Simulation summary

compound, space group, case, method, remark, result
Ge2V2Te5, P-3m1, -1% biaxial strain in the (0001) plane, rVV10, -, mean density of states in a window of roughly ±0.2 eV centred on EF 0.857 states/eV per atom; spin polarization near the Fermi level 95.16 %; highest spin magnetic moment among all atomic sites 2.015 μB; E_strained − E_unstrained 1.427 meV atom⁻¹; mean biaxial stress (tension positive) -0.687 GPa
L12 NbRu3, Pm-3m, -, SCAN, -, mean density of states in a window of roughly ±0.2 eV centred on EF 1.076 states/eV per atom; Fermi velocity averaged over the Fermi surface 4.973 10⁵ m/s
monoclinic Hf1 Nb2 O6, C2, lattice fixed to that of HfTi₂O₆, revPBE, -, mean density of states in a window of roughly ±0.2 eV centred on EF 0.612 states/eV per atom
NbMoS4, P-6m2, +1.5% uniaxial strain along [11-20], TPSS, -, mean density of states in a window of roughly ±0.2 eV centred on EF 0.429 states/eV per atom
WC-type molybdenum phosphide, -, +1.2% (0001) biaxial strain, DFT-PBE, -, mean density of states in a window of roughly ±0.2 eV centred on EF 0.438 states/eV per atom; Fermi velocity averaged over the Fermi surface 5.661 10⁵ m/s; E_strained − E_unstrained 4.562 meV atom⁻¹; mean biaxial stress (tension positive) 4.302 GPa
monoclinic Nb1 Pd1 Si5 W2, Cm, lattice fixed to that of NbW₂GeSi₅, DFT-PBE, -, mean density of states in a window of roughly ±0.2 eV centred on EF 0.471 states/eV per atom
B2 YRh, -, -, SCAN, -, mean density of states in a window of roughly ±0.2 eV centred on EF 0.533 states/eV per atom; Fermi velocity averaged over the Fermi surface 5.247 10⁵ m/s
trigonal Ag1 In1, P3̄m1, -, DFT-PBE, "doubtful: the k-mesh, or the interpolation on it, may be too coarse", mean density of states in a window of roughly ±0.2 eV centred on EF 0.312 states/eV per atom; Fermi velocity averaged over the Fermi surface 9.610 10⁵ m/s